Simulation summary

crystal & space group & system & functional & remark & result & experiment \\
\hline
Al2CS & P3m1, no. 156 & (11-20) plane strained biaxially by -1.6% & SCAN & doubtful & hole mass (harmonic mean over directions) 0.542 m_e & - \\
PbPd2Gd2 & P4/mbm, no. 127 & - & GGA-PBEsol & - & energy of formation -0.84 eV/atom & - \\
CuZn4Ca & Cmmm, no. 65 & (001) plane strained biaxially by -0.75% & PBE+D3(BJ) & - & calculated band gap 0.00 eV & - \\
NiTe & - & 2D slab, biaxially strained in plane by +2.4% & PW91+SOC & - & density of states within about 0.2 eV of the Fermi level 0.916 states/eV per atom & - \\
Al3AsSb2 & P3m1, no. 156 & (10-10) plane strained biaxially by -3% & GGA-PBEsol & doubtful: the gap is so narrow that the bands may be inverted & mean electron mass 0.12 m_e & - \\
PbCdZrTe4 & R3m & - & rev-vdW-DF2 & - & calculated band gap 0.00 eV & - \\
ScLa & P4/mmm, no. 123 & (001) plane strained biaxially by +2% & PET-OMat-S (machine-learned potential) & without LO-TO splitting & top optical phonon 156 cm-1 & - \\
ZnTe & P6_3mc, no. 186 & +1.5% [11-20] uniaxial strain & HSE06@PBE & - & calculated band gap 2.18 eV & unstrained ZnTe (sphalerite, F-43m): band gap = 2.25 eV (at Γ) \\
Co3Ta3Ge2Si & P-6, no. 174 & - & GGA-PBE & - & energy of formation -0.38 eV/atom & - \\
TiO2 & P6_222, no. 180 & (10-10) plane strained biaxially by -2% & GFN1-xTB (tight binding) & - & mean electron mass 1.97 m_e & unstrained TiO2 (anatase, I41/amd): electron mass = 1 m_e (single crystal) \\
CoNa2S2O6 & C2/m, no. 12 & - & PBE+U & - & energy of formation -1.81 eV/atom & - \\
MoWSTe3 & Pmc2_1, no. 26 & (001) plane strained biaxially by +1% & rev-vdW-DF2 & - & mean electron mass 0.60 m_e & - \\
PdS2 & Pbca & -1% uniaxial strain along [001] & DFT-LDA & doubtful & density of states within about 0.4 eV of the Fermi level 0.240 states/eV per atom & - \\
In3NPAs & P3m1, no. 156 & - & GGA-PBE & - & energy of formation -0.01 eV/atom & - \\
body-centered cubic K & - & - & rev-vdW-DF2 & - & elastic constant C44 2.71 GPa; Poisson's ratio (Hill average) 0.367 & C44 = 1.88 GPa (single crystal, 298 K, adiabatic), Poisson's ratio = 0.352 \\
AgZn2InSe4 & Pm & -3.6% biaxial strain in the (001) plane & DFT-LDA & - & lattice constant a 6.520 Å; lattice constant b 3.901 Å; lattice constant c 7.319 Å; density 5.971 g/cm³; mean distance to the nearest neighbour 2.423 Å; shortest distance from In to its first shell of neighbours 2.484 Å & - \\
SnZrBa2O6 & Fm-3m, no. 225 & - & GGA-PBE & - & energy of formation -2.76 eV/atom & - \\
HfSiC2 & P6_3mc, no. 186 & -3% [11-20] uniaxial strain & GGA-PBEsol & - & volume 12.8 Å³/atom & - \\
V6Na3N11 & P4bm, no. 100 & -2% [100] uniaxial strain & PBE0 & - & calculated band gap 2.43 eV & - \\
Sn4ZrS8Se2 & P3m1, no. 156 & (0001) plane strained biaxially by +0.5% & PBE+D3(BJ) & - & mean electron mass 0.59 m_e & - \\
Sc4InN5 & R-3m & +1% biaxial strain in the (0001) plane & r2SCAN meta-GGA & - & volume 11.9 Å³/atom & - \\
HfO2 & Pca2_1, no. 29 & - & r2SCAN meta-GGA & - & longest distance from O to its first shell of neighbours 2.234 Å & - \\
AuK2As & Cmcm, no. 63 & (001) plane strained biaxially by +2% & GW (G0W0@PBEsol) & - & calculated smallest direct gap 1.600 eV & - \\
Nb2TaC3 & R32, no. 155 & - & SCAN & - & density of states within about 0.2 eV of the Fermi level 0.758 states/eV per atom & - \\